Calculated properties

compound  space group  theory  result
NiCuGa  Cm  r2SCAN  plasma frequency 6.54 eV; rms Fermi velocity 6.87 ×10⁵ m/s; resistivity times mean free path 8.12 ×10⁻¹⁶ Ω m²; lowest plasma frequency 5.90 eV; highest plasma frequency 7.03 eV; resistivity times mean free path along best axis 7.28 ×10⁻¹⁶ Ω m²
Ti$_2$Zr  #63  r2SCAN  plasma frequency 3.36 eV; rms Fermi velocity 3.20 ×10⁵ m/s; resistivity times mean free path 14.7 ×10⁻¹⁶ Ω m²; lowest plasma frequency 2.72 eV; highest plasma frequency 3.78 eV; resistivity times mean free path along best axis 10.6 ×10⁻¹⁶ Ω m²
In$_4$MgNi  #63  r2SCAN  plasma frequency 5.19 eV; rms Fermi velocity 8.17 ×10⁵ m/s; resistivity times mean free path 15.9 ×10⁻¹⁶ Ω m²; lowest plasma frequency 4.22 eV; highest plasma frequency 6.03 eV; resistivity times mean free path along best axis 12.6 ×10⁻¹⁶ Ω m²
Ag$_3$S$_2$  #43  r2SCAN  plasma frequency 2.82 eV; rms Fermi velocity 3.60 ×10⁵ m/s; resistivity times mean free path 23.6 ×10⁻¹⁶ Ω m²; lowest plasma frequency 1.09 eV; highest plasma frequency 3.54 eV; resistivity times mean free path along best axis 16.6 ×10⁻¹⁶ Ω m²
Ga$_{21}$Ni$_{10}$Yb$_4$  #12  r2SCAN  plasma frequency 3.42 eV; rms Fermi velocity 3.91 ×10⁵ m/s; resistivity times mean free path 17.4 ×10⁻¹⁶ Ω m²; lowest plasma frequency 1.71 eV; highest plasma frequency 5.31 eV; resistivity times mean free path along best axis 7.52 ×10⁻¹⁶ Ω m²
Fe$_8$Hf$_3$Mo  #160  r2SCAN  plasma frequency 2.91 eV; rms Fermi velocity 2.93 ×10⁵ m/s; resistivity times mean free path 18.0 ×10⁻¹⁶ Ω m²; lowest plasma frequency 2.85 eV; highest plasma frequency 3.04 eV; resistivity times mean free path along best axis 16.5 ×10⁻¹⁶ Ω m²
Ir$_3$Ti$_4$V  #47  r2SCAN  plasma frequency 3.23 eV; rms Fermi velocity 3.34 ×10⁵ m/s; resistivity times mean free path 17.1 ×10⁻¹⁶ Ω m²; lowest plasma frequency 2.44 eV; highest plasma frequency 4.09 eV; resistivity times mean free path along best axis 10.4 ×10⁻¹⁶ Ω m²
SrCuAl2Si  I4mm  r2SCAN  plasma frequency 4.45 eV; rms Fermi velocity 7.79 ×10⁵ m/s; resistivity times mean free path 20.6 ×10⁻¹⁶ Ω m²; lowest plasma frequency 2.43 eV; highest plasma frequency 5.17 eV; resistivity times mean free path along best axis 15.4 ×10⁻¹⁶ Ω m²
Mg$_3$Rh$_4$V  #123  r2SCAN  plasma frequency 3.68 eV; rms Fermi velocity 3.81 ×10⁵ m/s; resistivity times mean free path 15.9 ×10⁻¹⁶ Ω m²; lowest plasma frequency 2.10 eV; highest plasma frequency 4.25 eV; resistivity times mean free path along best axis 11.9 ×10⁻¹⁶ Ω m²
C₂DyFe  Amm2  r2SCAN  plasma frequency 0.93 eV; rms Fermi velocity 1.71 ×10⁵ m/s; resistivity times mean free path 112 ×10⁻¹⁶ Ω m²; lowest plasma frequency 0.83 eV; highest plasma frequency 0.98 eV; resistivity times mean free path along best axis 105 ×10⁻¹⁶ Ω m²
In$_3$Si$_2$Y$_2$  #12  r2SCAN  plasma frequency 4.26 eV; rms Fermi velocity 7.62 ×10⁵ m/s; resistivity times mean free path 21.5 ×10⁻¹⁶ Ω m²; lowest plasma frequency 3.81 eV; highest plasma frequency 4.57 eV; resistivity times mean free path along best axis 19.1 ×10⁻¹⁶ Ω m²
Rh$_3$Ta$_4$  #191  r2SCAN  plasma frequency 4.20 eV; rms Fermi velocity 4.10 ×10⁵ m/s; resistivity times mean free path 13.2 ×10⁻¹⁶ Ω m²; lowest plasma frequency 3.84 eV; highest plasma frequency 4.84 eV; resistivity times mean free path along best axis 10.4 ×10⁻¹⁶ Ω m²
N$_3$STi$_4$  #194  r2SCAN  plasma frequency 3.68 eV; rms Fermi velocity 3.76 ×10⁵ m/s; resistivity times mean free path 14.6 ×10⁻¹⁶ Ω m²; lowest plasma frequency 2.91 eV; highest plasma frequency 4.00 eV; resistivity times mean free path along best axis 12.5 ×10⁻¹⁶ Ω m²
AgHf$_2$Pd$_9$  #123  r2SCAN  plasma frequency 3.87 eV; rms Fermi velocity 4.73 ×10⁵ m/s; resistivity times mean free path 18.8 ×10⁻¹⁶ Ω m²; lowest plasma frequency 1.98 eV; highest plasma frequency 4.53 eV; resistivity times mean free path along best axis 14.3 ×10⁻¹⁶ Ω m²
PtSbSe  P3m1  r2SCAN  plasma frequency 5.56 eV; rms Fermi velocity 7.98 ×10⁵ m/s; resistivity times mean free path 14.1 ×10⁻¹⁶ Ω m²; lowest plasma frequency 4.89 eV; highest plasma frequency 5.86 eV; resistivity times mean free path along best axis 12.8 ×10⁻¹⁶ Ω m²
Al$_2$FeNi  #225  r2SCAN  plasma frequency 2.86 eV; rms Fermi velocity 3.52 ×10⁵ m/s; resistivity times mean free path 21.9 ×10⁻¹⁶ Ω m²
InNiTiZn  #216  r2SCAN  plasma frequency 4.27 eV; rms Fermi velocity 4.73 ×10⁵ m/s; resistivity times mean free path 12.9 ×10⁻¹⁶ Ω m²
Ca2AuSi3  Fmmm  r2SCAN  plasma frequency 2.03 eV; rms Fermi velocity 5.46 ×10⁵ m/s; resistivity times mean free path 66.2 ×10⁻¹⁶ Ω m²; lowest plasma frequency 1.63 eV; highest plasma frequency 2.39 eV; resistivity times mean free path along best axis 49.8 ×10⁻¹⁶ Ω m²
V4W3Mo4  I4/mmm  r2SCAN  plasma frequency 6.16 eV; rms Fermi velocity 6.13 ×10⁵ m/s; resistivity times mean free path 9.06 ×10⁻¹⁶ Ω m²; lowest plasma frequency 5.31 eV; highest plasma frequency 6.54 eV; resistivity times mean free path along best axis 8.01 ×10⁻¹⁶ Ω m²
Ti4AgAu  P4/mmm  r2SCAN  plasma frequency 3.74 eV; rms Fermi velocity 4.64 ×10⁵ m/s; resistivity times mean free path 17.3 ×10⁻¹⁶ Ω m²; lowest plasma frequency 3.68 eV; highest plasma frequency 3.84 eV; resistivity times mean free path along best axis 15.2 ×10⁻¹⁶ Ω m²
RhTa$_3$  #223  r2SCAN  plasma frequency 3.80 eV; rms Fermi velocity 5.01 ×10⁵ m/s; resistivity times mean free path 17.6 ×10⁻¹⁶ Ω m²
Ta2Nb2Pd  I4/mmm  r2SCAN  plasma frequency 4.63 eV; rms Fermi velocity 4.28 ×10⁵ m/s; resistivity times mean free path 10.5 ×10⁻¹⁶ Ω m²; lowest plasma frequency 3.98 eV; highest plasma frequency 4.93 eV; resistivity times mean free path along best axis 9.01 ×10⁻¹⁶ Ω m²
BaGa$_6$Mg$_2$  #71  r2SCAN  plasma frequency 3.92 eV; rms Fermi velocity 6.80 ×10⁵ m/s; resistivity times mean free path 22.3 ×10⁻¹⁶ Ω m²; lowest plasma frequency 3.48 eV; highest plasma frequency 4.37 eV; resistivity times mean free path along best axis 17.4 ×10⁻¹⁶ Ω m²
La$_6$NPd$_2$  #14  r2SCAN  plasma frequency 1.85 eV; rms Fermi velocity 2.08 ×10⁵ m/s; resistivity times mean free path 32.0 ×10⁻¹⁶ Ω m²; lowest plasma frequency 1.64 eV; highest plasma frequency 2.02 eV; resistivity times mean free path along best axis 28.8 ×10⁻¹⁶ Ω m²
Au$_3$SiSn$_2$  #15  r2SCAN  plasma frequency 4.56 eV; rms Fermi velocity 7.13 ×10⁵ m/s; resistivity times mean free path 18.5 ×10⁻¹⁶ Ω m²; lowest plasma frequency 4.06 eV; highest plasma frequency 4.82 eV; resistivity times mean free path along best axis 16.4 ×10⁻¹⁶ Ω m²
GaMg$_5$Zn$_4$  #123  r2SCAN  plasma frequency 8.31 eV; rms Fermi velocity 12.6 ×10⁵ m/s; resistivity times mean free path 9.40 ×10⁻¹⁶ Ω m²; lowest plasma frequency 8.00 eV; highest plasma frequency 8.45 eV; resistivity times mean free path along best axis 9.12 ×10⁻¹⁶ Ω m²
GeRhTi  #46  r2SCAN  plasma frequency 1.60 eV; rms Fermi velocity 1.50 ×10⁵ m/s; resistivity times mean free path 31.7 ×10⁻¹⁶ Ω m²; lowest plasma frequency 1.16 eV; highest plasma frequency 2.12 eV; resistivity times mean free path along best axis 19.2 ×10⁻¹⁶ Ω m²
GeSc$_6$Zn$_{23}$  #225  r2SCAN  plasma frequency 3.30 eV; rms Fermi velocity 4.35 ×10⁵ m/s; resistivity times mean free path 21.7 ×10⁻¹⁶ Ω m²
FeRuVZn  #216  r2SCAN  plasma frequency 2.32 eV; rms Fermi velocity 1.73 ×10⁵ m/s; resistivity times mean free path 18.9 ×10⁻¹⁶ Ω m²
Al$_{12}$Mg$_{16}$Si  #8  r2SCAN  plasma frequency 3.69 eV; rms Fermi velocity 5.36 ×10⁵ m/s; resistivity times mean free path 21.6 ×10⁻¹⁶ Ω m²; lowest plasma frequency 3.56 eV; highest plasma frequency 3.92 eV; resistivity times mean free path along best axis 19.6 ×10⁻¹⁶ Ω m²
Au$_2$CuSc$_3$Zn$_3$  #189  r2SCAN  plasma frequency 4.72 eV; rms Fermi velocity 5.03 ×10⁵ m/s; resistivity times mean free path 12.0 ×10⁻¹⁶ Ω m²; lowest plasma frequency 4.00 eV; highest plasma frequency 5.90 eV; resistivity times mean free path along best axis 7.56 ×10⁻¹⁶ Ω m²
Ca$_3$PdSi$_3$  #63  r2SCAN  plasma frequency 1.78 eV; rms Fermi velocity 2.96 ×10⁵ m/s; resistivity times mean free path 49.5 ×10⁻¹⁶ Ω m²; lowest plasma frequency 1.07 eV; highest plasma frequency 2.29 eV; resistivity times mean free path along best axis 31.3 ×10⁻¹⁶ Ω m²